Crystal  Space group  Theory  Result
MgTaIr2  Fm-3m  HSE06  electronic density of states near the Fermi level (within about 0.2 eV) 0.619 states/eV per atom; avg. Fermi velocity v_F 5.533 10⁵ m/s
In2PbMo2O8 (indium lead molybdenum oxide)  R-3m  HSE06  calculated E_g (direct) 2.930 eV